First-principles data

r2SCAN meta-GGA predicts that In<sub>4</sub>GaN<sub>5</sub> [P2<sub>1</sub>] has an effective hole mass m<sub>h</sub>* along the direction of largest mass of 1.67 mₑ, an energy separation between the highest and second-highest valence bands at the VBM k-point of 0.00 eV, a smallest separation ΔE<sub>min</sub> to the next band for near-edge hole states of 0.00 eV and an energy separation between the VBM and the opposite-spin valence band edge of 0.00 eV.